DFT (r2SCAN) predicts that Fe2Co4AlGe [P4/nmm] has a V/N of 11.4 A^3/atom. MACE-MPA-0 (machine-learned potential) predicts that tetragonal HfAgBaKS4 [P-42c, tetragonal] has a V/N of 28.8 A^3/atom. r2SCAN+D3(BJ) predicts that NOClF4 [I4cm] (at 2 GPa) has a V/N of 12.8 A^3/atom. GFN1-xTB (tight binding) gives tetragonal Pd8Hf [I4/mmm, tetragonal] a V/N of 16.6 A^3/atom. DFT (r2SCAN) gives orthorhombic Al12W2NbTi [Pmmm, orthorhombic] (uniaxial strain ∥ [100]: +0.5%) a V/N of 15.2 A^3/atom. DFT (LDA) gives cubic AlNiCoTa [F-43m, cubic] a V/N of 12.5 A^3/atom. DFT (PBEsol) gives hexagonal Zn3Nb4 [P6/mmm, hexagonal] a V/N of 15.7 A^3/atom. PET-OMAD-S (machine-learned potential) predicts that In3B2SbAs4 [Imm2] (-2.4% uniaxial strain along [100]) has a V/N of 22.4 A^3/atom.